Calculated properties

With HSE06 on r2SCAN geometries, we obtain for a Ga atom (bonded to 4 O at 1.82 to 1.93 Å) in amorphous In-Ga oxide (In:Ga = 3:1) (defect-free, quenched sample 3) (remark: such values missed their lab check; a learned potential made the glass; the sign means little, as η is near 1) a quadrupole coupling C_Q of ⁷¹Ga of 17.8 MHz.
With PBE0-D3(BJ)//ωB97X-D3(BJ), we obtain for the gas-phase dissociative electron attachment e⁻ + MoCp2(NH2) → MoCp2 + NH2⁻ (remark: not checked against measurements) a thermochemical threshold energy at 0 K of 1.71 eV.